According to DFT (r2SCAN), the (010) orthorhombic PdH surface (Pbam) has a work function of 5.1 eV.

According to DFT (r2SCAN), the (010) orthorhombic Y2Te3S2 surface (Cmcm) has a work function of 4.5 eV.

At the DFT (r2SCAN) level, the (10-1) monoclinic Y2HfN3 surface (C2/m) shows a work function of 1.6 eV.

At the DFT (r2SCAN) level, the (100) surface of MoReSi2 (P21) shows a work function of 4.6 eV.

At the DFT (r2SCAN) level, the (310) cubic Gd3ZnO surface (Pm-3m) shows a work function of 3.0 eV.

According to DFT (r2SCAN), the (211) tetragonal Ba2BiO4 surface (I4/mmm) has a work function of 3.2 eV.

At the DFT (PBEsol) level, the (100) monoclinic Ca5Sm2Rh surface (P2_1/m) shows a work function of 2.8 eV.

At the DFT (r2SCAN) level, the (10-12) hexagonal LaPdAs surface (P6_3/mmc) shows a work function of 3.3 eV.